{"compound": "Hf4Te5S3", "space_group": "Cm", "method": "PET-MAD-S 1.6 (machine-learned potential)", "remark": "doubtful: it includes the strain energy of another functional's geometry", "alloy formation enthalpy from the P-3m1 parent compounds HfS2 and HfTe2 [meV/atom]": 16.65}